Calculated properties

| formula | symmetry | method | remark | energy of formation [eV/atom] |
|---|---|---|---|---|
| CaAgInSe3 | Cm | MACE-MPA-0 (machine-learned potential) | - | -0.85 |
| ScAuIn5 | P4/mmm | hybrid DFT (HSE06) | - | -0.25 |
| ZrMn2As2 | I4/mmm | MS-PBEl | doubtful: it includes the strain energy of another functional's geometry | -0.48 |
| Sr2MgCrO6 | I4/m | DFT (PBEsol) | - | -2.49 |
| CaRu2Ge2 | I4/mmm | N12 | - | -0.51 |
| Ag2Al | P-62m | DFT (PBEsol) | - | -0.12 |
| cadmium polonide | F-43m | RPA@r2SCAN | - | -0.34 |
| CsAgSe | P4/nmm | DFT (LDA) | - | -0.66 |
| SrSiP | P4/nmm | hybrid DFT (HSE06) | - | -0.56 |
| RuRhZnSn | F-43m | DFT (r2SCAN) | - | -0.33 |
| AgAlP2Se5S | P1 | r2SCAN+D3(BJ) | - | -0.42 |
| MgIn3O | Pm-3m | r2SCAN+rVV10 | - | -0.24 |